Calculated properties

When cubic barium fluoride (Fm-3m, No. 225) (started as C2/m) is calculated with SCAN0 (remark: doubtful: it includes the strain energy of another functional's geometry), the energy difference ΔE with respect to the fluorite structure is -0.06 meV atom⁻¹.

When Ni2In-type SrF2 (P63/mmc) is calculated with DFT (r2SCAN), the energy difference ΔE with respect to the fluorite structure is 139.1 meV atom⁻¹.

When CaF2 (calcium fluoride) (Pnnm, No. 58) is calculated with AM05 (remark: doubtful: it includes the strain energy of another functional's geometry), the energy difference ΔE with respect to the fluorite structure is 44.40 meV atom⁻¹.

When PbF2 (lead(II) fluoride) (P42/mnm, No. 136) is calculated with PET-OMAD-S (machine-learned potential), the energy difference ΔE with respect to the fluorite structure is 68.62 meV atom⁻¹.